{"compound": "*SiI₂OCH₃ → *CH₃O + *SiI₂ on the Si-terminated (101̄2) facet of TaSi₂", "method": "r2SCAN+rVV10//rev-vdW-DF2", "remark": "the same calculation in rev-vdW-DF2 missed its lab check", "reaction barrier measured from the adsorbed reactant [eV]": 0.28}
{"compound": "the reaction MoO2(NH)Cl* → MoO2Cl* + NH* on Mo/N-terminated β-Mo2N(001)", "method": "r2SCAN+rVV10//rev-vdW-DF2", "remark": "the same calculation in rev-vdW-DF2 missed its lab check; the program warned about an electronic state", "reaction barrier measured from the adsorbed reactant [eV]": 1.16}